Cs₂AgCuF₆ [#225] | r²SCAN | density ρ 5.61 g/cm3 | cohesive energy E_c 3.58 eV/atom
double perovskite Y₂CoMnO₆ | PBE | density ρ 5.82 g/cm3 | signed distance to the hull of all other phases (positive above) 33 meV/atom | cohesive energy E_c 6.08 eV/atom
ScTiIn2 [P4/mmm] | r²SCAN | density ρ 6.46 g/cm3 | signed distance to the hull of all other phases (positive above) 8 meV/atom | cohesive energy E_c 3.78 eV/atom | density of states at the Fermi level 0.41 per eV per atom
Gd₇O₃N₅ [#8] | PBE | density ρ 8.35 g/cm3 | signed distance to the hull of all other phases (positive above) 47 meV/atom | cohesive energy E_c 6.25 eV/atom
Ba₂ZrReO₆ [#123] | r²SCAN | density ρ 7.67 g/cm3 | signed distance to the hull of all other phases (positive above) 23 meV/atom | cohesive energy E_c 6.38 eV/atom
CsTlNiF6 [F-43m] | r2SCAN+U | density ρ 5.61 g/cm3 | signed distance to the hull of all other phases (positive above) 80 meV/atom
Ba₃FeO₅ [#140] | PBE | density ρ 5.75 g/cm3 | signed distance to the hull of all other phases (positive above) 16 meV/atom | cohesive energy E_c 5.15 eV/atom | density of states at the Fermi level 0.49 per eV per atom
YPt₂Ga₂ [#139] | r²SCAN | density ρ 11.42 g/cm3 | cohesive energy E_c 5.20 eV/atom | density of states at the Fermi level 0.44 per eV per atom
Th₂ZrPt₃Sn₃ [#44] | r²SCAN | density ρ 11.20 g/cm3 | signed distance to the hull of all other phases (positive above) 32 meV/atom | cohesive energy E_c 6.07 eV/atom
potassium ferrite [#33] | PBE | density ρ 3.20 g/cm3 | signed distance to the hull of all other phases (positive above) -110 meV/atom | cohesive energy E_c 4.54 eV/atom
Ba₂LaRuO₆ [#148] | r²SCAN | density ρ 6.46 g/cm3 | signed distance to the hull of all other phases (positive above) -35 meV/atom | cohesive energy E_c 5.79 eV/atom
BaHf₂O₅ [#140] | r²SCAN | density ρ 8.83 g/cm3 | signed distance to the hull of all other phases (positive above) 239 meV/atom | cohesive energy E_c 7.11 eV/atom